| compound | symmetry | case | method | result |
|---|---|---|---|---|
| Ta3C2 | R-3m, rhombohedral | - | r²SCAN | formation energy -0.7 eV per atom |
| Ti4SiN2 | Cmcm | - | r2SCANh | volume 12 Å³ per atom |
| Ca3Ag8 | Im-3m | - | r²SCAN | shear modulus 21 GPa; Young's modulus 55 GPa |
| (11-20)-oriented MnNi3Ge2 surface | P63/mmc, hexagonal | - | r²SCAN | work function 4.8 eV |
| CaAgPO4 | Cmcm, orthorhombic | - | r²SCAN | net magnetic moment 0.0 μB per atom |
| MoNiP2 | P63/mmc | (11-28) surface, no spin | r²SCAN | work function 4.8 eV |
| ZrSn2 | Fddd, orthorhombic | - | r²SCAN | shear modulus 61 GPa; Young's modulus 151 GPa |
| Gd5Y3O12 | C2/c, monoclinic | - | r²SCAN | shear modulus 61 GPa; Young's modulus 161 GPa |